AlHBr2 adsorbed on Mo(110) by rev-vdW-DF2 (remark: some starts fell apart, so it may be short-lived) → zero-point energy change on adsorption (ΔZPE) 0.02 eV, total net Bader charge summed over the adsorbate atoms -0.32 e, ΔΦ (after minus before adsorption) at one adsorbate per 1.12 nm² -0.02 eV, highest unscaled harmonic adsorbate frequency ω_max 1431 cm⁻¹
NHNH adsorbed on Ru(0001) by rev-vdW-DF2 → zero-point energy change on adsorption (ΔZPE) 0.07 eV, total net Bader charge summed over the adsorbate atoms -0.51 e, ΔΦ (after minus before adsorption) at one adsorbate per 1.02 nm² -0.80 eV, highest unscaled harmonic adsorbate frequency ω_max 3334 cm⁻¹
adsorbed SiBr₃I on silicon-terminated MoSi₂(10-11) (hexagonal polymorph) by rev-vdW-DF2 → zero-point energy change on adsorption (ΔZPE) 0.02 eV, total net Bader charge summed over the adsorbate atoms 0.00 e, ΔΦ (after minus before adsorption) at one adsorbate per 1.07 nm² -0.22 eV, highest unscaled harmonic adsorbate frequency ω_max 464 cm⁻¹